According to r2SCAN, an As monovacancy in zinc-blende gallium arsenide (#216) (total magnetic moment 0 μB for q = +1 and 1 μB for q = 0) (remark: one charge is never the lowest (negative U); the carrier changes its orbital on the way; from an extrapolated curve; such barriers missed their lab check, and real ones can be far lower) has a classical thermal barrier for electron capture from the 1D configuration-coordinate model, starting charge state +1 of 0.01 eV.

At the rev-vdW-DF2 level, SiF$_2$CH$_3$(a) → CH$_3$(a) + SiF$_2$(a), CoSi(100), Co/Si termination (remark: not checked against measurements) shows a reaction energy with each species adsorbed separately of 0.29 eV.

According to r²SCAN + T-matrix and Boltzmann transport, a substitutional C impurity at the Ga site in β-gallium oxide (#12) (tetrahedral Ga site, charge +1, C relaxed off the site, no free-carrier scattering, 1e20 defects/cm³, 300 K, relaxation-time approximation) (remark: this method missed its lab check on dopants that give free carriers; the defect's scattering is probably a little low) has an upper cutoff frequency for 50% of the cumulative phonon thermal conductivity of 2.0 THz and a phonon MFP Λ at κ$_{cum}$/κ$_L$ = 50% of 84 nm.

At the B2GP-PLYP-D3(BJ)//ωB97X-D3(BJ) level, the gas-phase dissociation isoprene → CH3C(CH2)CCH2 + H (parent molecule: 2-methyl-1,3-butadiene) (remark: not checked against measurements) shows a bond dissociation energy D_0 of 4.25 eV.

At the CCSD(T)//ωB97X-D3(BJ) level, gaseous RuF (name: ruthenium monofluoride) (remark: not checked against measurements; includes a large, rough spin-orbit shift) shows an ionization energy without geometry relaxation of 8.23 eV, an adiabatic ionisation energy of 8.14 eV and an adiabatic electron affinity of 1.57 eV.

At the B2GP-PLYP-D3(BJ)//ωB97X-D3(BJ) level, gaseous NbF2Cl (name: chlorodifluoroniobium) (remark: not checked against measurements) shows an ionization energy without geometry relaxation of 8.55 eV, an adiabatic ionisation energy of 8.29 eV and a vertical electron affinity of 1.14 eV.

At the r²SCAN+rVV10 level, one W atom on substrate-free monolayer 1H-MoSe$_2$ with a Mo-centred vacancy including three of its first-shell Se atoms (cut from the top face) (relaxed adsorption geometry, approach from above) shows a W Bader charge of 0.88 e, a local magnetic moment on the W atom from Hirshfeld partitioning of 0.00 Bohr magnetons, a total magnetization of 0 Bohr magnetons, a shortest W-Se distance of 2.48 Å and a shortest W-Mo distance of 2.64 Å.

According to transition-state theory on HSE06-D3(BJ)//r²SCAN+rVV10 with a ωB97M-V cluster correction, the etch step (*Si)2Ge(OH)2 + H2O(g) + H2O(g) → (*Si)Ge(OH)3 + *SiH + H2O(g) (H2O breaking the Ge-Si back bond, with a second H2O as the proton's relay; once the site has reacted with 1 H2O) on (100)-oriented Si$_{0.5}$Ge$_{0.5}$ with a 2×1 surface whose dimer atoms each carry one H (at the Ge atom initially bonded to two O (1.79, 1.81 Å) and two Si (2.40, 2.41 Å), 2.40 Å bond cleaved, 1.22 nm² surface cell) (remark: r2SCAN+rVV10 missed its lab check on barriers; one random arrangement of the alloy) has a common logarithm of the rate coefficient in s⁻¹ for crossing the barrier from the adsorbed state at 25 °C of -26.4, a common logarithm of the rate coefficient in s⁻¹ for crossing the barrier from the adsorbed state at 250 °C of -10.1 and a common logarithm of the rate coefficient in s⁻¹ for crossing the barrier from the adsorbed state at 600 °C of -1.5.

According to r²SCAN on HSE06 geometries, a pair made of an interstitial H atom and an O monovacancy in alpha-alumina (#167) (charge 0, spin 1/2, about C1 symmetry, nucleus: O with 4 Al at 1.82 to 2.00 Å, 4.52 Å from the atom with the most spin) (remark: this charge is never the stable one; in a test radical the isotropic part was over 25% off the all-electron value) has an a$_{iso}$(¹⁷O) of -46.0 MHz and an A$_{dip}$(¹⁷O) (A∥ = A$_{iso}$ + 2A_dip) of -4.36 MHz.

According to r²SCAN+rVV10, the reaction RuO4 → RuO4* (in which the surface's Si-N bond parts) at a full inhibitor layer of HCOOH (bound by HCOOH + NH2* → CHO2* + NH3; 4.3 per nm²), less one molecule per cell, on amorphous Si$_3$N$_4$ film surface with NH$_2$ and NH site densities of 4.3 and 4.3 nm⁻², respectively (surface cell area 1.16 nm²) (remark: not checked against measurements; a higher saddle may lie on the way; from a constrained structure, not a true saddle; its edge-sharing tetrahedra may be unusually reactive; one patch of a glass that a learned potential made; the slab has a lower form) has a TS energy relative to separated reactants of 1.80 eV, an energy barrier with respect to the adsorbed state of 2.47 eV and a ΔE$_{TS}$, inhibited minus uninhibited surface, each at its best site of 1.40 eV.

According to B2GP-PLYP-D3(BJ)//ωB97X-D3(BJ), gaseous AlMe2(PH3) (name: dimethyl(phosphine)aluminium) (remark: not checked against measurements) has an ionization energy without geometry relaxation of 5.95 eV, an adiabatic ionisation energy of 5.16 eV, a vertical electron affinity of 0.18 eV, an adiabatic electron affinity of 0.53 eV and a negative-ion vertical detachment energy of 0.81 eV.

At the PBE0-D3(BJ)//ωB97X-D3(BJ) level, the formation of rearranged Ge(OAc)⁻ and neutral OAc by DEA to gaseous Ge(OAc)$_2$ (remark: not checked against measurements) shows a thermodynamic energy threshold E$_{thr}$ at 0 K of 3.18 eV.

According to PBE0-D3(BJ)//ωB97X-D3(BJ), gaseous BMe3(PH3) (name: trimethyl(phosphine)boron) (remark: not checked against measurements; the ion is at best metastable; a dipole-bound anion wouldn't show in this basis) has an adiabatic electron affinity (anion is a weakly bound complex of fragments) of 0.00 eV.

At the HSE06 on r²SCAN+rVV10 geometries level, polar orthorhombic (space group No. 29, Pca2_1) ZrO$_2$ containing Ta on 12.5% of cation sites and compensating cation-site vacancies on 3.12% of cation sites (no applied stress, one quasirandom Zr$_{27}$Ta$_4$O$_{64}$ supercell, single-domain homogeneous reversal, Pbcm-mediated, O crossing from one side of the cation planes to the other) (remark: not checked against measurements) shows an energy barrier for polarization reversal of 154.4 meV per formula unit.

According to ωB97M-V/C-PCM//B3LYP-D4, the aqueous cleavage of the Si-H bond of SiH(GeH3)F-H (a cluster model of SiGe) by HF (3 further explicit waters, etchant at 1 mol/L, associative path) (remark: this method missed its lab check; the change with temperature is unreliable) has a lg(k/s⁻¹) per bond from Eyring theory at 80 °C and c(etchant) = 1 mol/L of 1.0.

According to transition-state theory on r²SCAN+rVV10, the reaction O-H* + Hf(OiPr)4 → O-Hf(OiPr)3* + iPrOH (Hf(OiPr)4 = tetraisopropoxohafnium) on wurtzite CoO(0001) with 5.7 bridging OH per nm² (a model of native cobalt oxide) (at a gas pressure of 10 Pa, in a 1.40 nm² simulation cell) (remark: this method missed its lab check on sticking probabilities; includes a rearrangement of the surface) has a lg(r$_{net}$ / s⁻¹) per site, competing pathways excluded, T = 150 °C of 4.1, a lg(r$_{net}$ / s⁻¹) per site, competing pathways excluded, T = 250 °C of 4.1, a lg(r$_{net}$ / s⁻¹) per site, competing pathways excluded, T = 350 °C of 4.0 and a lg(r$_{net}$ / s⁻¹) per site, competing pathways excluded, T = 450 °C of 4.0.